First-principles data

Calculations on triclinic Ag2Cl8LaMn [P-1] with r²SCAN+U+rVV10 yield a field gradient Vzz (Ag) of -6.34 ×10²¹ V/m², a field gradient's asymmetry (Ag) of 0.74, a field gradient Vzz (La) of 13.7 ×10²¹ V/m², a field gradient's asymmetry (La) of 0.20, a quadrupole coupling size (La) of 68.3 MHz and a highest NQR line (La) of 14.6 MHz.
With r2SCAN, we obtain for tetragonal F6Fr2Ir [I4/mmm] a computed band gap of 0.54 eV.
With r2SCAN, we obtain for orthorhombic S2ZnZr6 [Pnnm] an electrons per atom (filled shells, Zr 4d) of 3.2, a band centre from the Fermi level (filled shells, Zr 4d) of -1.67 eV, an electrons per atom (filled shells, Zn 3d) of 9.9, a band centre from the Fermi level (filled shells, Zn 3d) of -7.13 eV, an electrons per atom (filled shells, S 3p) of 4.5 and a band centre from the Fermi level (filled shells, S 3p) of -5.71 eV.
Calculations on parkerite-type Bi2Ni3Se2 with r2SCAN yield a mean Bader basin volume (Ni) of 12.9 Å³, a mean Bader basin volume (Bi) of 25.2 Å³ and a mean Bader basin volume (Se) of 23.8 Å³.